Calculated properties

| Crystal | Space group | Theory | Magnetic moment per atom [Bohr magnetons per atom] |
|---|---|---|---|
| MgAl28O42 | R3 | DFT-r2SCAN | 0.00 |
| O6TaV2 | P42/mnm | r2SCAN+U | 0.33 |